Within r2SCAN+rVV10, an S atom (in Cl2HMoOS; bonded to H and Mo; accepting an H bond from O) of the adsorbed product of the step O-MoOCl3* + H2S → O-MoOCl2(SH)* + HCl (earlier: MoOCl4 binds at O-H and loses Cl as HCl) on SiO$_2$(101) (α-cristobalite, single SiOH: 4.9 nm⁻²) (θ = 0.61 nm⁻²) (remark: the product may have lower forms) is found to have a bonded S–H distance of 1.35 Å, a bonded S–Mo distance of 2.40 Å, a H···acceptor distance of the hydrogen bond accepted from O of 2.56 Å and a height along the surface normal, measured from the adsorbate-free slab's topmost heavy atom of 1.4 Å. H2 adsorbed on Ir(111) precovered with 1.2 (MeCp) per nm² (1.61 nm² cell) was studied in optB88-vdW//rev-vdW-DF2 (remark: the same calculation in rev-vdW-DF2 missed its lab check on clean surfaces; the clean surface's cell may differ in width), where its coverage-induced change in adsorption energy from the clean surface (positive if weaker) equals -0.05 eV. Within r²SCAN, an In atom (bonded to 6 O at 2.06 to 2.36 Å) in a-InGaZnO (In:Ga:Zn = 2:2:1) (pristine structure from quench run 7) (remark: such values missed their lab check, which had only other elements; a learned potential made the glass; the sign means little, as η is near 1) is found to have a ¹¹⁵In quadrupolar coupling constant C_Q of -282 MHz and a quadrupolar asymmetry parameter η$_Q$ of 0.91. The etch step (*Ge)2(*GeH)GeH + HCl(g) → (*Ge)2(*GeH)GeCl + H2(g) (HCl replacing H) on H-terminated Ge(100)-(2×1) (one H per dimer atom) (periodic slab with a lateral area of 1.28 nm²) was studied in HSE06-D3(BJ)//r2SCAN+rVV10 (remark: r2SCAN+rVV10 missed its lab check on barriers), where its barrier height ΔE‡ above the adsorbed pre-reaction complex equals 1.21 eV, its transition state energy E$_{TS}$ referenced to the free reactants equals 0.96 eV, its ΔE‡_rev (adsorbed products → TS) equals 1.69 eV and its largest forward energy span between any two states of the reaction profile, including desorption equals 1.21 eV. The reaction Ta(NtBu)(NMe2)3 → Ta(NtBu)(NMe2)2* + NMe2* (Ta(NtBu)(NMe2)3 = (tert-butylimido)tris(dimethylamido)tantalum) on bare W(110) (1.13 nm² cell, gas at 10 Pa) was studied in transition-state theory on optB88-vdW//r2SCAN+rVV10 (remark: r2SCAN+rVV10 missed its lab check on sticking probabilities; the product can fall back, so it assumes a further step that takes 1 s), where its log10 of the site-normalized net reaction rate in s⁻¹ at 150 °C, with competing channels neglected equals 3.9, its log10 of the site-normalized net reaction rate in s⁻¹ at 250 °C, with competing channels neglected equals 3.6, its log10 of the site-normalized net reaction rate in s⁻¹ at 350 °C, with competing channels neglected equals 3.3 and its log10 of the site-normalized net reaction rate in s⁻¹ at 450 °C, with competing channels neglected equals 3.0. Within ωB97M-V//ωB97X-D3(BJ), the gas-phase dissociative electron attachment e⁻ + ZrCl3(OEt) → ZrCl3 + OEt⁻ (remark: not checked against measurements) is found to have an E$_{th}$ (thermochemical, 0 K) of 3.39 eV. Within harmonic transition-state theory on optB88-vdW//rev-vdW-DF2, the reaction H2* + I* → HI* + H* on Al-terminated θ-CuAl2(001) (remark: the same calculation in rev-vdW-DF2 missed its lab check on barriers; only an estimate, as no saddle converged) is found to have a log10 of the forward rate coefficient in s⁻¹ per surface site at 200 °C, for unit coverages of the reactants of -3.2, a log10 of the forward rate coefficient in s⁻¹ per surface site at 300 °C, for unit coverages of the reactants of -0.9, a log10 of the forward rate coefficient in s⁻¹ per surface site at 400 °C, for unit coverages of the reactants of 0.7 and a log10 of the reverse rate constant in s⁻¹ at 300 °C, per site at unit coverages of 13.0. Within r²SCAN, substitutional molybdenum on the silicon site in TiSi$_2$ (space group Fddd, #70) is found to have a Mo Bader charge of -0.15 e, a μ(Mo) of 0.0 μB, a relaxation volume ΔV$_{rel}$ of 5.5 Å³, a nearest Mo–Ti separation of 2.56 Å and a nearest Mo–Si separation of 2.61 Å. vacancy-compensated Sr-doped Pca2₁ HfO$_2$, Sr on 3.12% of cation sites and vacancies on 1.56% of O sites (epitaxially strained to the (111) plane of the polar phase at +1% biaxial strain, in its own lowest-energy orientation, single Hf$_{31}$SrO$_{63}$ SQS) was studied in LDA (remark: not checked against measurements), where its ΔE vs. polar Pca21 film equals 0.0 meV per formula unit. Within r²SCAN, H$_\text{i}$ diffusion in Ni$_2$Si (space group Pnma, #62) (highest-energy TS for 3D migration, H coordination: 3 Ni + 1 Si) is found to have a nearest H–Ni separation of 1.55 Å, a nearest H–Si separation of 1.71 Å, a H offset from the nearest ideal Ni position of 1.33 Å and a jump length λ of the hydrogen atom of 1.98 Å. Within HSE06, substitutional carbon on the silicon site in β-Si$_3$N$_4$ (charge +1, spin 1/2, about Cs symmetry, nucleus: Si with 4 N at 1.73 to 1.75 Å, 3.34 Å from the atom with the most spin, mean of 2 alike) (remark: the isotropic part lacks core polarization) is found to have an eigenvalue of A(²⁹Si) closest to zero of 1.52 MHz, a middle principal silicon-29 HFC value by magnitude of 3.04 MHz and a largest-magnitude principal value of the ²⁹Si hyperfine tensor of 3.12 MHz. wz-AlN with a cation-site Gd concentration of 16.7% ((0001) thin film under -3% biaxial strain, one quasirandom Al$_{40}$Gd$_8$N$_{48}$ supercell) was studied in r²SCAN (remark: the same calculation in r2SCAN+rVV10 missed its lab check), where its square of the thickness-mode electromechanical coupling factor k$_t$ equals 2.6 %. the gas-phase dissociative ionization e⁻ + TaCl4(NHMe) → TaCl3(NHMe) + Cl⁺ + 2 e⁻ was studied in r2SCAN-D4//ωB97X-D3(BJ) (remark: not checked against measurements), where its E$_{th}$ (thermochemical, 0 K) equals 17.01 eV. Within r²SCAN, the carbon interstitial in wurtzite AlN (space group P6$_3$mc, #186) (q = +2) is found to have an on-site IFC of C (softest axis) of 3.7 eV/Å², a middle eigenvalue of the on-site force-constant matrix of C of 4.4 eV/Å² and an on-site IFC of C (stiffest axis) of 120 eV/Å². wurtzite Al0.75Sc0.25N with La on 16.7% of the cation sites ((0001) film at -3% biaxial strain, one quasi-random Al28Sc12La8N48 cell, uniform polarization reversal through the layered hexagonal structure) was studied in r2SCAN+rVV10, where its mean anion shift relative to the cation sublattice equals 1.287 Å and its average effective charge carried by an anion during switching equals -2.88 e. Within PBE0-D3(BJ)//ωB97X-D3(BJ), the gas-phase dissociative ionization e⁻ + CH3CO → CH2=C=O + H⁺ + 2 e⁻ (parent molecule: acetyl radical) (remark: not checked against measurements) is found to have an E$_{th}$ (thermochemical, 0 K) of 15.42 eV. Within HSE06 on r2SCAN geometries, an In atom (bonded to 5 O; 3.83 Å from the defect) at an O vacancy (charge +2; the missing O was bonded to 2 In and 2 Zn; nearest metals In at 2.2 Å, In at 2.3 Å, Zn at 2.4 Å, Zn at 2.8 Å and Zn at 3.0 Å) in a-InGaZnO (In:Ga:Zn = 3:1:1) (remark: such values missed their lab check, which had only other elements; a learned potential made the glass) is found to have a ¹¹⁵In quadrupolar coupling constant C_Q of 282 MHz. distorted cubic TaN(100), bare, with adsorbed CF$_2$ (coverage 0.65 per nm², reacted: split into C (on N and Ta) and 2 × F (on Ta), 2 C-F bonds opened) was studied in rev-vdW-DF2 (remark: the same calculation in r2SCAN+rVV10 missed its lab check; the thin slab distorts; the surface is metastable, as it has a lower form; other products may be lower), where its reactive adsorption energy E$_{ads}$ vs. gas-phase adsorbate (more negative = stronger binding) equals -7.15 eV. Within B2GP-PLYP-D3(BJ)//ωB97X-D3(BJ), dissociative ionization of gas-phase SiCl$_2$(NCO) by electron impact to give SiCl(NCO)⁺ + Cl + 2e⁻ (remark: not checked against measurements) is found to have an E$_{th}$ (thermochemical, 0 K) of 12.13 eV. Within r2SCAN on r2SCAN+rVV10 geometries, a C atom (in CH3; bonded to 3 H, and to In of the surface) of reacted (3-dimethylaminopropyl)dimethylindium (split into C6H15InN (on O) and CH3 (on In)) on bare a-InGaZnO$_4$ (θ = 0.86 nm⁻²) (remark: one small patch, and a learned potential made the glass; other products may be lower) is found to have a ground-state partial charge on C from Bader analysis of -0.34 e, a C Bader charge (core-hole state, incl. hole charge) of -1.22 e and an adsorbate Bader electron gain in the core-hole state (overstates charge transfer) of 0.39. the gas-phase dissociative ionization e⁻ + GeMe3(NEt2) → GeMe2(NEt2) + CH3⁺ + 2 e⁻ was studied in ωB97M-V//ωB97X-D3(BJ) (remark: not checked against measurements), where its E$_{th}$ (thermochemical, 0 K) equals 13.02 eV. the gas-phase reaction Zn(NHMe)2 → ZnH(NHMe) + HN=CH2 was studied in transition-state theory on r2SCAN-D4//PBE0-D3(BJ) (remark: not checked against measurements), where its log10 of the high-pressure-limit rate constant in s⁻¹ at 200 °C equals -5.6, its log10 of the high-pressure-limit rate constant in s⁻¹ at 300 °C equals -2.3 and its log10 of the high-pressure-limit rate constant in s⁻¹ at 400 °C equals 0.0. heavily doped SiGe (F-43m) with 0.926% substitution of Si by Bi ([Bi] = 2.2×10²⁰ cm⁻³) (ordered alloy, neutral dopants in a periodic supercell, undoped r2SCAN lattice parameters, without SOC) was studied in TASK on r2SCAN geometries (remark: not checked against measurements), where its penetration of the Fermi level into the rigid conduction band of the undoped host filled with as many electrons equals 0.104 eV and its N(E$_F$) of the undoped host with rigid bands filled to the same electron concentration equals 3.1e+21 per eV per cm³. Within HSE06, an O vacancy near the interface of Hf0.5Zr0.5O2/SiO2 on Si(001) (0.8 Å into the amorphous SiO2 from interface 3, the second interface of SiO2 with Hf0.5Zr0.5O2, at a site bonded to 1 Hf + 1 Si + 1 Zr) (remark: one site in one model; one charge is only metastable; the defect moves or rebonds away from this site; not converged with the cell's size; this method missed its lab check) is found to have a thermodynamic charge-state transition energy (+2/0) from the top of the silicon valence band of -0.12 eV, an E$_c$ − E(+2/0), Si of 1.25 eV, a +2/0 CTL referenced to the VBM of amorphous Hf$_{0.5}$Zr$_{0.5}$O$_2$ of 3.17 eV, a thermodynamic transition level (+2/0), energy below the conduction band minimum of amorphous Hf$_{0.5}$Zr$_{0.5}$O$_2$ of 2.14 eV, a +2/0 CTL referenced to the VBM of amorphous SiO$_2$ of 3.73 eV and a thermodynamic transition level (+2/0), energy below the conduction band minimum of amorphous SiO$_2$ of 3.75 eV. the gas-phase ion-pair formation e⁻ + InMe2(nBu) → InMe(nBu)⁺ + CH3⁻ + e⁻ was studied in PBE0-D3(BJ)//ωB97X-D3(BJ) (remark: not checked against measurements), where its E$_{th}$ (thermochemical, 0 K) equals 8.19 eV. Within scalar-relativistic PBE0, a free pair of neutral zinc and bismuth atoms (lowest state found, head-on (180° c.m. scattering), c.m. energies) (remark: not checked against measurements) is found to have a turning-point distance for a collision energy of 300 eV of 0.925 Å, a turning-point distance for a collision energy of 1000 eV of 0.682 Å and a turning-point distance for a collision energy of 3000 eV of 0.502 Å. The reaction O-H* + Hf(NMe2)4 → O-Hf(NMe2)3* + HNMe2 (first ligand exchange) on hydroxylated hexagonal La$_2$O$_3$(0001) at a coverage of 10.0 OH per nm² (1.20 nm² slab cell) was studied in transition-state theory on r2SCAN+rVV10 (remark: this method missed its lab check on barriers; the products lie above the transition state), where its base-10 logarithm of the rate constant (s⁻¹) at 100 °C, with the adsorbed state as the initial state equals 9.4, its base-10 logarithm of the rate constant (s⁻¹) at 200 °C, with the adsorbed state as the initial state equals 10.0, its base-10 logarithm of the rate constant (s⁻¹) at 300 °C, with the adsorbed state as the initial state equals 10.4 and its base-10 logarithm of the rate constant (s⁻¹) at 400 °C, with the adsorbed state as the initial state equals 10.7. CH$_3$CH$_2$CH$_2$/IrAl(110) with mixed Al/Ir termination was studied in r2SCAN+rVV10//rev-vdW-DF2 (remark: the same calculation in rev-vdW-DF2 missed its lab check), where its formation energy w.r.t. CH$_4$(g) + H$_2$(g) equals 1.67 eV. TaSn$_2$ (space group Fddd, #70) (relaxed using the r2SCAN functional, a the shortest axis and c the longest) was studied in PBEsol, where its product of bulk resistivity and electron mean free path for current along a, with constant mean free path equals 18.6 ×10⁻¹⁶ Ω m², its product of bulk resistivity and electron mean free path for current along b, with constant mean free path equals 14.9 ×10⁻¹⁶ Ω m², its ρλ along the c axis at constant λ equals 23.0 ×10⁻¹⁶ Ω m² and its resistivity scaling figure of merit ρλ (constant-λ approximation, from orientation-averaged σ) equals 18.3 ×10⁻¹⁶ Ω m². Within one-shot HSE06 on r2SCAN+rVV10 orbitals and geometries, a Pca2_1 HfO$_2$ (011) slab in vacuum (8 cation layers) (polar c axis, Cl⁻ adsorption on the positive face and H⁺ adsorption on the negative face, 1 of each per 37 Å² surface cell) (remark: not checked against measurements) is found to have a specific surface energy (mean of both faces, relative to the crystal and free HCl at 0 K) of 1.05 J m⁻², an energy with respect to the bulk monoclinic (P21/c) phase and isolated HCl at 0 K of 375.3 meV per cation and an energy of the parent bulk crystal relative to the bulk monoclinic (P21/c) phase of 71.9 meV per cation. Within r2SCAN-D4//ωB97X-D3(BJ), the gas-phase dissociative ionization e⁻ + InHCl2 → InHCl + Cl⁺ + 2 e⁻ (remark: not checked against measurements) is found to have an E$_{th}$ (thermochemical, 0 K) of 16.89 eV. Within optB88-vdW//rev-vdW-DF2, AlH(CH$_3$)F* -> AlH(CH$_3$)* + F* on γ-TiAl(110) with Al termination (remark: this method puts whole depositions too far uphill) is found to have a reaction energy with each species adsorbed separately of 0.35 eV.